Computed values

DFT (PBE) run on ZrMoN2 (P-3m1), +1% isotropic strain within the (11-20) plane finished: lattice constant a = 2.984 Å, lattice constant c = 5.888 Å, density = 7.937 g/cm³, mean distance to the nearest neighbour = 2.235 Å, shortest distance from Mo to its first shell of neighbours = 2.211 Å, longest distance from Mo to its first shell of neighbours = 2.214 Å
PET-OMat-S (machine-learned potential) run on Nb4C3N (Pm-3m) finished: shear modulus (Hill average) = 149.4 GPa, Young's modulus (Hill average) = 382.2 GPa, elastic constant C11 = 591.5 GPa, elastic constant C12 = 136.6 GPa, elastic constant C44 = 112.1 GPa
B3PW91 run on CdHgSe2 (P3m1), on the lattice of CdHgS2 finished: calculated smallest direct gap = 1.069 eV
DFT (PBEsol) run on MoRe (Cmm2) finished: density of states within about 0.2 eV of the Fermi level = 0.928 states/eV per atom